compound	system	functional	remark	result
bare TaN(100), cubic phase, distorted	reaction SiMe3(NMe2) → SiMe3* + NMe2* (SiMe3(NMe2) = (dimethylamino)trimethylsilane), surface cell area 1.54 nm²	rev-vdW-DF2//r2SCAN+rVV10	not checked against measurements; a structure isn't fully relaxed; its electronic state is in doubt; the ideal slab's distortion is peculiar to this cell	ΔE_rxn (separated reactants → adsorbed products) -1.13 eV
methylated a-SiO2 (SiOCH model) with 2.8 Si-CH3 and 1.4 OH per nm²	reaction Si(NCO)4 → SiC4N4O4(CH3)* (in which the surface's Si-C bond parts, with what it took from the surface in brackets), surface cell area 1.45 nm²	HSE06-D3(BJ)//r2SCAN+rVV10	not checked against measurements; one patch of a glass that a learned potential made; the slab may have a lower form	ΔE_rxn (separated reactants → adsorbed products) -1.28 eV
bare copper(111)	reaction Ru(tmm)(CO)3 → Ru(tmm)(CO)2* + CO* (Ru(tmm)(CO)3 = tricarbonyl(trimethylenemethane)ruthenium) at a full inhibitor layer of imidazole (bound by imidazole → C3H3N2* + ½ H2; 6.1 per nm²), less one molecule per cell,, surface cell area 1.48 nm²	rev-vdW-DF2//r2SCAN+rVV10	not checked against measurements; a surface atom is drawn up, over an unknown barrier	ΔE_rxn (separated reactants → adsorbed products) 1.29 eV
β-Si3N4(0001) with 6.0 OH and 6.0 NH per nm², carrying the product of O-H* + RuCpEt(CO)2 → O-Ru(C5H5)(CO)2* + C2H6	reaction Ru(C5H5)(CO)2* + H2 → RuH(C5H5)(CO)2* + H* (with that H on an atom that held the fragment), surface cell area 1.50 nm²	optB88-vdW//r2SCAN+rVV10	not checked against measurements; a product has no bond to the surface, and might desorb; other bonds change too; the slab has a lower form	reaction energy with the products still adsorbed and the surface annealed, referenced to the separated reactants -0.55 eV
bare molybdenum(110)	reaction C7H15F3NSi* → CH2* + C6H13F3NSi* at a full inhibitor layer of (dimethylamino)dimethyl(3,3,3-trifluoropropyl)silane (bound by SiMe2(C2H4CF3)(NMe2) → SiC7H15NF3* + ½ H2; 2.0 per nm²), surface cell area 1.54 nm²	r2SCAN+rVV10	this method missed its lab check on layers' densities and losses; the products may lie far above their lowest places; the reference surface relaxed to a lower form	reaction energy excluding product desorption -0.35 eV
bare rhodium(111)	reaction HfCl4 → HfCl4* (between the inhibitors) at a full inhibitor layer of (dimethylamino)trimethylsilane (bound by SiMe3(NMe2) → SiC5H14N* + ½ H2; 2.0 per nm²), surface cell area 0.99 nm²	r2SCAN+rVV10	not checked against measurements; r2SCAN+rVV10's magnetism here may be an artefact; the inhibitors move aside, over an unknown barrier	ΔE_rxn (separated reactants → adsorbed products) -1.84 eV
hydroxylated monoclinic ZrO2(-111), with 4.5 bridging OH per nm², carrying the product of O-H* + MoO2(acac)2 → O-MoO2(acac)* + Hacac	reaction MoO2(acac)* + H2 → (MoO2(acac)·H2)* (with its H-H bond parted), surface cell area 1.33 nm²	rev-vdW-DF2//r2SCAN+rVV10	not checked against measurements; its electronic state is in doubt	ΔE_rxn (separated reactants → adsorbed products) 0.21 eV
TiN(111), with a full layer of O in the places of the next N, and H on one O in three	reaction Ru(cymene)(chd) → Ru(cymene)* + chd (with further changes of bonds; Ru(cymene)(chd) = (1,3-cyclohexadiene)(p-cymene)ruthenium), 0.93 nm² cell	RPBE//r2SCAN+rVV10	not checked against measurements	reaction energy from the separated reactants to the separated products, with the surface annealed 1.78 eV
Si(110), with one H on each top Si atom	reaction Si-H* + Hf(MeCp)2Me(OMe) → Si-Hf(MeCp)2Me* + MeOH (Hf(MeCp)2Me(OMe) = methoxo(methyl)bis(methylcyclopentadienyl)hafnium), 1.25 nm² cell	optB88-vdW//r2SCAN+rVV10	not checked against measurements	ΔE_rxn (separated reactants → adsorbed products) 1.17 eV; reaction energy from the separated reactants to the separated products 1.63 eV; reaction energy from the separated reactants to the separated products, with the surface annealed 1.20 eV; E_des of the gaseous product 0.46 eV
Si0.5Ge0.5(100)-(2×1), with one H on each dimer atom	reaction Ge-H* + MoOCl4 → Ge-Cl* + MoHOCl3, 1.22 nm² cell	rev-vdW-DF2//r2SCAN+rVV10	not checked against measurements; one random arrangement of the alloy	ΔE_rxn (separated reactants → adsorbed products) -0.43 eV; reaction energy from the separated reactants to the separated products -0.08 eV; E_des of the gaseous product 0.35 eV
bare tungsten(110)	reaction C5H15N2Si* → CH3* + C4H12N2Si* at a full inhibitor layer of tris(dimethylamino)(methyl)silane (bound by SiMe(NMe2)3 → SiC5H15N2* + C2H6N*; 1.3 per nm²), surface cell area 1.48 nm²	rev-vdW-DF2//r2SCAN+rVV10	r2SCAN+rVV10 missed its lab check on layers' densities and losses; the products may lie far above their lowest places	reaction energy excluding product desorption 1.05 eV
hydroxylated monoclinic HfO2(-111) surface with 2.3 terminal and 2.3 bridging OH groups per nm²	reaction O-H* + HfCp(NMe2)3 → O-Hf(C5H5)(NMe2)2* + HNMe2 (HfCp(NMe2)3 = (cyclopentadienyl)tris(dimethylamido)hafnium), surface cell area 1.31 nm²	ωB97M-V//r2SCAN+rVV10	not checked against measurements	ΔE_rxn (separated reactants → adsorbed products) -1.78 eV; reaction energy from the separated reactants to the separated products -0.91 eV; E_des of the gaseous product 0.87 eV
bare ruthenium(0001)	reaction CCTBA → Co2(CO)5(C6H10)* + CO* (CCTBA = dicobalt hexacarbonyl tert-butylacetylene) at a full inhibitor layer of butanethiol (bound by BuSH → C4H9S* + ½ H2; 5.7 per nm²), less one molecule per cell,, surface cell area 1.57 nm²	r2SCAN+rVV10	not checked against measurements; a spectator ligand has slipped on or left its metal; other bonds change too	ΔE_rxn (separated reactants → adsorbed products) 0.66 eV
amorphous MoO3 with 4.1 × 10¹⁴ OH/cm² (model of Mo native oxide)	reaction RuCp2 → C10H9Ru* + H* (by C-H scission, and then H2O leaves to the gas, taking the surface's OH with it; RuCp2 = bis(cyclopentadienyl)ruthenium), surface cell area 1.46 nm²	rev-vdW-DF2//r2SCAN+rVV10	not checked against measurements; a structure isn't fully relaxed; one patch of a glass that a learned potential made; the path was followed in a higher electronic state	ΔE_rxn (separated reactants → adsorbed products) -0.84 eV; E_des of the gaseous product 1.61 eV
clean CoSi2(111) surface with Si-Co-Si trilayer termination	reaction RuO4 → RuO3* + O* (with further changes of bonds), surface cell area 1.10 nm²	RPBE//r2SCAN+rVV10	not checked against measurements; other bonds change too	ΔE_rxn (separated reactants → adsorbed products) -5.28 eV
amorphous WO3 with 4.1 OH per nm² (a model of tungsten's native oxide), carrying the product of O-H* + Mo(MeCp)(CO)2(NO) → O-Mo(CO)2(NO)* + MeCpH	reaction Mo(CO)2(NO)* + H2 → MoH(CO)2(NO)* + H* (with that H on an atom that held the fragment), surface cell area 1.46 nm²	HSE06-D3(BJ)//r2SCAN+rVV10	not checked against measurements; one patch of a glass that a learned potential made; the path was followed in a higher electronic state; the precursor's own reaction is doubtful	ΔE_rxn (separated reactants → adsorbed products) 0.95 eV
clean NiSi(010) (Pnma setting, b the shortest axis)	reaction Hf(NMe2)4 → C8H23HfN4* + H* (by C-H scission; Hf(NMe2)4 = tetrakis(dimethylamido)hafnium) at a full inhibitor layer of butanethiol (bound by BuSH → C4H9S* + H*; 4.4 per nm²), surface cell area 1.13 nm²	r2SCAN+rVV10	not checked against measurements; a product has no bond to the surface, and might desorb; the slab has a lower form	ΔE_rxn (separated reactants → adsorbed products) 0.96 eV
bare cobalt(0001)	reaction HfCp2Cl2 → C10H9Cl2Hf* + H* (by C-H scission; HfCp2Cl2 = dichlorobis(cyclopentadienyl)hafnium), surface cell area 0.84 nm²	RPBE//r2SCAN+rVV10	not checked against measurements	reaction energy with the products still adsorbed and the surface annealed, referenced to the separated reactants 0.98 eV
amorphous Al2O3 with 7.2 F per nm²	reaction Hf(MeCp)2Me(OMe) → Hf(MeCp)2(OMe)* + Me* (Hf(MeCp)2Me(OMe) = methoxo(methyl)bis(methylcyclopentadienyl)hafnium), 2.22 nm² cell	rev-vdW-DF2//r2SCAN+rVV10	not checked against measurements; a structure isn't fully relaxed; one patch of a glass that a learned potential made; the slab has a lower form	ΔE_rxn (separated reactants → adsorbed products) -1.20 eV
AlN(0001), with NH2 on three in four of the top Al atoms and NH3 on the rest, carrying the product of Mo(C6H6)2 → Mo(C6H6)* + C6H6	reaction Mo(C6H6)* + H2 → MoH(C6H6·H)*, surface cell area 1.00 nm²	HSE06-D3(BJ)//r2SCAN+rVV10	not checked against measurements; its electronic state is in doubt; the polar slab has an unscreened field; the precursor's own reaction is doubtful	ΔE_rxn (separated reactants → adsorbed products) -0.46 eV
native cobalt oxide, modelled as wurtzite CoO(0001) with 5.7 bridging OH/nm²	reaction Ru(tmm)(CO)3 → Ru(tmm)(CO)2* + CO (Ru(tmm)(CO)3 = tricarbonyl(trimethylenemethane)ruthenium) at a full inhibitor layer of ethanol (bound by EtOH + OH* → C2H5O* + H2O; 5.7 per nm²), less one molecule per cell,, surface cell area 1.40 nm²	r2SCAN+rVV10	not checked against measurements	ΔE_rxn (separated reactants → adsorbed products) 1.90 eV; reaction energy from the separated reactants to the separated products 1.91 eV
bare iridium(111)	reaction Ru(EtCp)2 → C14H17Ru* + H* (by C-H scission; Ru(EtCp)2 = bis(ethylcyclopentadienyl)ruthenium), surface cell area 1.02 nm²	optB88-vdW//r2SCAN+rVV10	not checked against measurements	reaction energy with the products still adsorbed and the surface annealed, referenced to the separated reactants -2.22 eV
hydroxylated (0001) face of hexagonal wurtzite ZnO with OH in bridging positions at 5.6 groups per nm²	reaction Mo(CO)6 → MoC6O6* (in which the surface's O-H bond parts), surface cell area 1.08 nm²	rev-vdW-DF2//r2SCAN+rVV10	not checked against measurements; the polar slab has an unscreened field	reaction energy with the products still adsorbed and the surface annealed, referenced to the separated reactants -1.14 eV
bare tetragonal W2N(001), β-Mo2N-type	reaction Hf(NMe2)4 → Hf(NMe2)3* + NMe2* (Hf(NMe2)4 = tetrakis(dimethylamido)hafnium), surface cell area 1.46 nm²	r2SCAN+rVV10	not checked against measurements; the slab has a lower form	ΔE_rxn (separated reactants → adsorbed products) -4.68 eV